Within r2SCAN meta-GGA, AlCoNiCu intermetallic in Pmmm, no. 47 is found to have a calculated VBM–CBM gap of 0.00 eV.